Computed values

With r²SCAN, we obtain for O3-sodium chromite [R3̄m] (face: (0 0 1)) a surface energy of the most stable (001) termination of 1.31 J m-2 and a work function of the most stable (001) termination of 1.99 eV. With r²SCAN+rVV10, we obtain for stannite-type copper zinc germanium sulfide a surface energy of the most stable (001) termination of 0.648 J m-2. With r²SCAN+rVV10, we obtain for AgLaOTe [P4/nmm] a surface energy of the most stable (001) termination of 0.559 J m-2 and a work function of the most stable (001) termination of 5.50 eV. Calculations on In₄Er₃Li [P4/mmm] (face: (0 0 1)) with r²SCAN+rVV10 yield a surface energy of the most stable (001) termination of 0.59 J m-2 and a work function of the most stable (001) termination of 3.04 eV. Calculations on NiAs-type niobium monosulfide (face: (0 0 1)) with r²SCAN+rVV10 yield a surface energy of the most stable (001) termination of 0.82 J m-2 and a work function of the most stable (001) termination of 5.51 eV. With r²SCAN+rVV10, we obtain for zincblende gallium phosphide a surface energy of the most stable (001) termination of 1.405 J m-2. Calculations on MgCd2ZnTe4 [I-4] with r²SCAN+rVV10 yield a surface energy of the most stable (001) termination of 0.466 J m-2. Calculations on ZrCaP₂ [R3̄m] (face: (0 0 1)) with r²SCAN yield a surface energy of the most stable (001) termination of 1.47 J m-2 and a work function of the most stable (001) termination of 1.57 eV.